Simulation summary

According to PBEsol + Boltzmann transport with a constant mean free path, WGe2 (Pnma) (r2SCAN structure, axes b < a < c) (remark: the same calculation in r2SCAN missed its lab check; a component's sign depends on the scattering that is assumed) has an ordinary RH (B ∥ a, B → 0, 295 K) of 10.9 ×10⁻¹⁰ m³/C, a 295 K ordinary Hall coeff. (low field, B along b, − for electrons, + for holes) of -37.7 ×10⁻¹⁰ m³/C, a 295 K low-field ordinary Hall coefficient (B along c, electrons negative, holes positive) of 3.55 ×10⁻¹⁰ m³/C and an ordinary Hall coefficient R0 in the weak-field limit at 295 K, averaged over directions (negative for electron-like carriers) of -7.75 ×10⁻¹⁰ m³/C.
At the r²SCAN + spin-orbit coupling + Boltzmann transport with a constant relaxation time level, CaPdCd2 (Pnma, No. 62) (r²SCAN meta-GGA geometry, axes labelled b, a, c from longest to shortest) (remark: the same calculation in r2SCAN missed its lab check on Hall coefficients for a constant mean free path; the mean Hall coefficient's sign depends on the scattering that is assumed) shows an ordinary RH (B ∥ a, B → 0, 295 K) of -3.11 ×10⁻¹⁰ m³/C, a 295 K ordinary Hall coeff. (low field, B along b, − for electrons, + for holes) of -1.31 ×10⁻¹⁰ m³/C, a 295 K low-field ordinary Hall coefficient (B along c, electrons negative, holes positive) of 2.30 ×10⁻¹⁰ m³/C and an ordinary Hall coefficient R0 in the weak-field limit at 295 K, averaged over directions (negative for electron-like carriers) of -0.707 ×10⁻¹⁰ m³/C.
At the LAK + Boltzmann transport with a constant mean free path level, CaPb3 (Pm-3m) (r2SCAN structure) (remark: the same calculation in r2SCAN missed its lab check; the lattice has imaginary phonons at 295 K in one or more functionals) shows a low-field Hall coefficient R0 at T = 295 K of -25.2 ×10⁻¹⁰ m³/C.
According to r²SCAN + Boltzmann transport with a constant relaxation time, ScZn12 (I4/mmm) (r2SCAN structure) (remark: this method missed its lab check on Hall coefficients for a constant mean free path; the mean Hall coefficient's sign depends on the scattering that is assumed) has an ordinary RH (B ∥ a, B → 0, 295 K) of -2.69 ×10⁻¹⁰ m³/C, a 295 K low-field ordinary Hall coefficient (B along c, electrons negative, holes positive) of 0.812 ×10⁻¹⁰ m³/C and an ordinary Hall coefficient R0 in the weak-field limit at 295 K, averaged over directions (negative for electron-like carriers) of -1.52 ×10⁻¹⁰ m³/C.